Calculated properties

1. CoCp2 adsorbed on hydroxylated α-Al2O3(0001), with 15.3 bridging OH per nm², coverage 0.73 per nm², intact: rev-vdW-DF2//r²SCAN+rVV10 (remark: not checked against measurements) adsorption energy, defined as E(adsorbate/surface) − E(surface) − E(free adsorbate) -0.65 eV
2. V_O at the 180° domain wall parallel to (010) in the polar orthorhombic Pca2₁ phase of HfO2, no sign change of the tetragonal X2⁻ mode, polar layers in register, net charge 0, defect at fractional position (0.25, 0.75, 0.25) of the nonpolar parent, O site with CN = 3, wall area 53 Å² per defect: HSE06 on r²SCAN+rVV10 geometries (remark: not checked against measurements) defect–wall interaction energy, with attraction counted as positive 0.074 eV, absolute energy difference between the two domains 0.000 eV
3. gaseous SnH2Me, name: dihydrido(methyl)tin: binary-encounter-Bethe (BEB) theory on Hartree-Fock orbitals with an ωB97M-V threshold (remark: not checked against measurements) total ionization cross section at an incident electron energy of 8 eV 0.0222 Å², total ionization cross section at an incident electron energy of 10 eV 0.424 Å², total ionization cross section at an incident electron energy of 12 eV 0.900 Å², total ionization cross section at an incident electron energy of 15 eV 2.06 Å², total ionization cross section at an incident electron energy of 20 eV 4.11 Å², total ionization cross section at an incident electron energy of 30 eV 6.63 Å²
4. aqueous conversion of [GaCl2(OH)(H2O)2] (trigonal bipyramidal, singlet) to [GaCl2(OH)(H2O)] (tetrahedral, singlet), H₂O(l) used to balance the equation: r²SCAN-D4/SMD//B3LYP-D4 with no outer waters (remark: not checked against measurements) standard-state Gibbs free energy change (25 °C) -5.1 kJ/mol
5. thermal ALD of Rh on Rh(111) from RhCl3, then NH3, then H2, doses: 10 Pa for 2 s then 100 Pa for 10 s then 100 Pa for 10 s, with 5 s purges: a mean-field microkinetic model on r²SCAN+rVV10//rev-vdW-DF2 (worse than guessing on published processes) (remark: this model missed its lab check; the slab's lower magnetic state isn't used; self-limited growth) net areal density of Rh atoms added per cycle at 200 °C 1.9 atoms/nm², net areal density of Rh atoms added per cycle at 300 °C 3.6 atoms/nm²
6. amorphous InGaZnO4 (cooled at 3 K/ps), O atom (bonded to 2 Ga and 1 Zn at 1.83 to 2.00 Å), defect-free, quenched sample 1: r2SCAN (remark: such values missed their lab check; a learned potential made the glass) ¹⁷O quadrupole coupling C_Q (eQV_zz/h) 5.13 MHz, quadrupolar asymmetry 0.32
7. dissociation of cyclo[CH(SiI)CHCHCHCH]* into cyclo[CH(Si)CHCHCHCH]* and I* on the Si-terminated (011) surface of MnP-type RhSi (axes b < a < c): rev-vdW-DF2 (remark: this method missed its lab check; the saddle has no imaginary mode on a rigid slab) intrinsic activation energy of the surface step, from the adsorbed reactant 0.46 eV
8. bare (0001)-oriented ruthenium surface, N atom (in NH2; bonded to 2 H, and to 2 Ru of the surface; one of 2 alike) of the adsorbed product of the step N2H4 → NH2* + NH2* (N2H4 dissociates at its N-N bond), surface coverage 0.99 nm⁻²: RPBE ΔSCF on r²SCAN+rVV10 geometries (remark: the product may have lower forms) EB(N 1s) (EF = 0, calibrated to one experimental line) 398.06 eV